DFT results

Task: estimate the DFT (PBE) result for PbZrO$_{3}$ (P4mm).
Answer: theoretical smallest direct gap 2.678 eV